a-HfO2 slab with 6.7 surface OH per nm², reaction [C2H2N3]* + HfCl4 → Cl* + [C2H2N3]HfCl3* at a full inhibitor layer of 1,2,4-triazole (bound by triazole + OH* → C2H2N3* + H2O; 4.2 per nm²), 1.19 nm² cell by HSE06-D3(BJ)//r2SCAN+rVV10 (remark: not checked against measurements; from a constrained structure, not a true saddle; one patch of a glass that a learned potential made) => transition-state energy (relative to the separated reactants) -1.22 eV, activation barrier (from the adsorbed state) 0.31 eV
clean ruthenium (0001) surface, reaction [C4H12O3Si]* + Ru(tmm)(CO)3 → [C4H12O3Si]Ru(tmm)(CO)2* + CO (Ru(tmm)(CO)3 = tricarbonyl(trimethylenemethane)ruthenium) at a full inhibitor layer of butyltrihydroxysilane (bound by Si(nBu)(OH)3 → SiC4H11O3* + ½ H2; 5.1 per nm²), 1.57 nm² cell by rev-vdW-DF2//r2SCAN+rVV10 (remark: not checked against measurements; from a constrained structure, not a true saddle) => transition-state energy (relative to the separated reactants) 4.63 eV, activation barrier (from the adsorbed state) 4.96 eV